First-principles data

compound & space group & case & theory & remark & ⟨vF⟩ [×10⁵ m/s] \\
\hline
BaCd₂ & Imma, orthorhombic & structure optimized with r2SCAN, axes chosen so that c > b > a & r2SCAN & - & 5.05 \\
PtTe & R3̄m, rhombohedral & geometry optimized at the r²SCAN level & r²SCAN + SOC & without dispersion, so weakly bound layers or chains may lie too far apart & 7.91 \\
YRh₂Ge₂ & I4/mmm, tetragonal & geometry optimized at the r²SCAN level & HSE06 & - & 7.44 \\
La₃Ir₂ & R3̄, rhombohedral & geometry optimized at the r²SCAN level & PBEsol & the structure isn't fully relaxed & 2.69 \\
ScOsB2 & Pnma & r2SCAN structure, axes b < a < c & r2SCAN & - & 2.58 \\
Y2CdGe2 & P4/mbm & r2SCAN structure & LAK & - & 5.47 \\
TiSi2-type titanium digermanide & - & structure optimized with r2SCAN, axes chosen so that c > b > a & HSE06 & - & 8.84 \\
SrAs₃ (strontium triarsenide) & C2/m, monoclinic & r2SCAN-relaxed structure, c < b < a & LAK & without dispersion, so weakly bound layers or chains may lie too far apart; its Fermi surface is small, so slight doping could change this greatly & 3.28 \\
MgRh6As4 & P-6m2 & r2SCAN structure & LAK & - & 3.51 \\
Bi2Te3-type diindium tritelluride & R3̄m, rhombohedral & geometry optimized at the r²SCAN level & LAK & without dispersion, so weakly bound layers or chains may lie too far apart & 4.91 \\
Al₈Mo₃ & C2/m, monoclinic & DFT-r2SCAN optimised structure, b0 < a0 < c0 & r²SCAN + SOC & its Fermi surface is small, so slight doping could change this greatly; it has a gap, or nearly one, in some functional, so may be no metal & 2.46 \\
ordered Mg₀.₇₅Hg₀.₂₅ & R32, rhombohedral & geometry optimized at the r²SCAN level & LAK & - & 7.57 \\
YCoIn₅ & P4/mmm, tetragonal & geometry optimized at the r²SCAN level & PBEsol & - & 7.15 \\
Cu3Au-type ZrIr₃ & - & geometry optimized at the r²SCAN level & LAK & - & 6.71 \\
Ti₂InC & P6₃/mmc, hexagonal & geometry optimized at the r²SCAN level & LAK & - & 5.54 \\
Re₃N & P6̄m2, hexagonal & geometry optimized at the r²SCAN level & LAK & - & 6.85 \\